Computed values

## Sr24Hf3GeO32 (Pm-3m)
HSE06 results
computed band gap: 4.4 eV

## Cu2Sn (P6_3/mmc)
r2SCAN results
crystallographic density D_x: 8.70 g/cm³
ΔE vs. competing phases: 217 meV/atom
cohesion energy: 3.47 eV per atom
DOS at E_F: 0.28 per eV per atom

## InAlN2 (P3m1)
r2SCAN results
net magnetization: 0.0 μB per atom

## Pd2ZrGa (Fm-3m), (111)-oriented surface
r2SCAN results
surface energy γ: 1.6 J/m^2